## O_i in low-density a-InGaZnO<sub>4</sub> (ρ = 5.24 g/cm³), peroxide configuration when the defect charge is 0, one O coordinated to In at 2.15 and 2.43 Å, the other to In at 2.15 and 2.23 Å, Fermi energy at the conduction band edge, relative to ½O<sub>2</sub>
DD-PBE0 results
remark: a learned potential made the glass; not checked against measurements, and a related check on crystals missed; a single hole may be bound too weakly; one site in one model; includes a lasting rearrangement of the glass
defect formation energy E^f[X^q] for q = -1: -0.24 eV